Computed values

With SG4, we obtain for tetragonal Cu$_{2}$TlBSe$_{4}$ [I-4, tetragonal] a lowest optical phonon at the zone centre (negative if imaginary) of 47.27 cm⁻¹.

With MACE-MPA-0 (machine-learned potential), we obtain for tetragonal Ti$_{2}$PdAu$_{3}$ [P4mm, tetragonal] (constrained to the Zr$_{2}$PdAu$_{3}$ lattice) (remark: without LO-TO splitting) a highest zone-center phonon of 199 cm⁻¹.

Calculations on cubic Sr$_{6}$TiO$_{8}$ [Fm-3m, cubic] with DFT (r2SCAN) yield an electron effective mass of 0.59 electron masses.

With rev-vdW-DF2, we obtain for LaTiAs2 [R-3m] a density of states within about 0.2 eV of the Fermi level of 0.636 states/eV per atom and a mean Fermi velocity of 3.632 10⁵ m/s.

Calculations on MgLaNO [Pmc21] with DFT (r2SCAN) yield a volume of 16 Å³ per atom.

With RPA@r²SCAN, we obtain for triclinic AuSH [P-1, triclinic] a formation energy of 0.0 eV per atom.

With DFT (PBEsol), we obtain for orthorhombic BaNiO2 [Cmcm] (shear strain of +3.6% between the [001] and [010] directions) a lowest optical phonon at the zone centre (negative if imaginary) of 24.43 cm⁻¹.

With DFT (r2SCAN), we obtain for tetragonal NbAuAl$_{2}$ [P4/mmm, tetragonal] (+2% biaxial strain parallel to (100), zero out-of-plane strain) a calculated band gap of 0.0 eV.

Calculations on cubic BeCd$_{3}$S$_{4}$ [P-43m, cubic] (under biaxial strain of +1% in the (001) plane) with DFT (PBEsol) yield a lowest optical phonon at the zone centre (negative if imaginary) of 53.94 cm⁻¹, a mean electronic relative permittivity of 6.148, a long-wavelength refractive index (mean over directions) of 2.479 and a birefringence (extraordinary less ordinary index) of -0.015.

With PET-OMat-S (machine-learned potential), we obtain for monoclinic ordered HfTa$_{0.5}$Nb$_{0.5}$Si$_{0.5}$Ge$_{0.5}$ [C2/c, monoclinic] a formation energy of -0.6 eV per atom.

With DFT (PBEsol), we obtain for cubic MgZrPdAg [F-43m, cubic] a volume of 18 Å³ per atom.

With MACE-MPA-0 (machine-learned potential), we obtain for trigonal ordered Hf$_{0.5}$Ti$_{1.5}$CAs [P3m1, trigonal] a bulk modulus of 169 GPa.

Calculations on Be2Si2N3Sb [C2] with RS-DDH yield a calculated smallest direct gap of 2.880 eV.

With DFT (r2SCAN), we obtain for tetragonal AgZnAsO$_{4}$ [I-4, tetragonal] (under biaxial strain of +1.5% in the (001) plane) (remark: doubtful: two programs disagree under PBEsol) a shortest distance from As to its first shell of neighbours of 1.695 Å and a longest distance from As to its first shell of neighbours of 1.695 Å.

Calculations on monoclinic TaWV$_{2}$C$_{4}$ [P2/m, monoclinic] with DFT (PBEsol) yield a lattice constant a of 5.198 Å, a lattice constant b of 3.026 Å, a lattice constant c of 5.238 Å, a density of 11.01 g/cm³, a mean distance to the nearest neighbour of 2.111 Å and a β of the conventional cell of 109.6 °.

Calculations on tetragonal ordered Mg$_{0.5}$Hg$_{1.5}$La [P4/mmm, tetragonal] with PET-OMAD-S (machine-learned potential) yield a lowest optical phonon at the zone centre (negative if imaginary) of 40.10 cm⁻¹.

With optB88-vdW, we obtain for SrCaCl2Br2 [P-1] a formation energy of -2.6 eV per atom.

With DFT-LDA, we obtain for trigonal MnGe$_{2}$SeTe$_{2}$ [P3m1, trigonal] (remark: not the ground state) a lowest optical phonon at the zone centre (negative if imaginary) of 53.66 cm⁻¹.

Calculations on trigonal ordered Mg$_{2}$Sn$_{0.5}$Ge$_{0.5}$O$_{4}$ [P3m1, trigonal] with DFT (PBEsol) yield an elastic constant C33 of 301.9 GPa, an elastic constant C44 of 37.66 GPa, a Poisson's ratio (Hill average) of 0.315, a longitudinal speed of sound in a polycrystal of 6.260 km/s, a transverse speed of sound in a polycrystal of 3.253 km/s and an elastic Debye temperature of 479.2 K.

With hybrid DFT (HSE06), we obtain for tetragonal CuAg$_{2}$In [I4/mmm, tetragonal] (remark: without LO-TO splitting) a highest zone-center phonon of 158 cm⁻¹.

Calculations on MgZn4Se2Te3 [I-4m2] (+2.4% uniaxial strain along [001], other dimensions held) with MGGAC yield a calculated smallest direct gap of 2.370 eV.

Calculations on C15 TaV$_{2}$ with hybrid DFT (HSE06) yield a lowest optical phonon at the zone centre (negative if imaginary) of 18.72 cm⁻¹.

With DFT (PBEsol), we obtain for rhombohedral Na$_{4}$ZnAs$_{2}$ [R-3m, rhombohedral] (-2.4% biaxial strain parallel to (0001), zero out-of-plane strain) (remark: without LO-TO splitting) a highest zone-center phonon of 337 cm⁻¹.

Calculations on tetragonal ScSi$_{2}$NbO$_{8}$ [I-4m2, tetragonal] with DFT (r2SCAN) yield a hole mass (harmonic mean over directions) of 2.442 m_e, a shear modulus (Hill average) of 113.5 GPa, a Young's modulus (Hill average) of 292.8 GPa, an elastic constant C11 of 423.2 GPa and an elastic constant C12 of 77.16 GPa.

Calculations on rhombohedral PbZn$_{4}$S$_{4}$Te [R3m, rhombohedral] with DFT (r2SCAN) (remark: doubtful: the gap is so narrow that the bands may be inverted) yield an electron effective mass of 0.78 electron masses.

Calculations on tetragonal ordered Mg$_{0.5}$Cd$_{0.25}$Zn$_{0.25}$Se [P-4m2, tetragonal] (under biaxial strain of +2% in the (110) plane) with DFT (r2SCAN) yield an energy relative to the unstrained cell of 3.239 meV/atom and a mean in-plane stress, positive in tension of 0.980 GPa.

With PET-OMat-S (machine-learned potential), we obtain for BeO [F-43m] (-1.5% biaxial strain in the (001) plane) an energy relative to the unstrained cell of 3.560 meV/atom and a mean in-plane stress, positive in tension of -5.477 GPa.

Calculations on tetragonal MgTaNi$_{2}$ [P4/mmm, tetragonal] (constrained to the MgTaRh$_{2}$ lattice) with TPSS yield a calculated band gap of 0.0 eV.

Calculations on orthorhombic ordered Mg$_{0.5}$Hg$_{0.5}$S$_{0.75}$Te$_{0.25}$ [Cmmm, orthorhombic] with MS-PBEl yield a volume of 22 Å³ per atom.

With PET-MAD-S 1.6 (machine-learned potential), we obtain for monoclinic ordered PbSe$_{0.5}$S$_{0.25}$Te$_{0.25}$ [Cm, monoclinic] (-1% uniaxial strain parallel to [001]) an energy relative to the unstrained cell of 0.381 meV/atom and a uniaxial stress, positive in tension of -0.408 GPa.

Calculations on orthorhombic BaPdAs$_{2}$ [Cmcm, orthorhombic] with PBEsol+DMFT yield a largest lasting moment of a d shell in the paramagnet of 0.000 μB, a largest instantaneous moment of a d shell of 0.751 μB and a mass enhancement of the quasiparticles of 1.012.

With hybrid DFT (HSE06), we obtain for orthorhombic Au$_{2}$ZnSiS$_{4}$ [Pmn2$_{1}$, orthorhombic] (-3.6% biaxial strain parallel to (001), zero out-of-plane strain) a mean distance to the nearest neighbour of 2.212 Å, a shortest distance from S to its first shell of neighbours of 2.120 Å and a longest distance from S to its first shell of neighbours of 2.460 Å.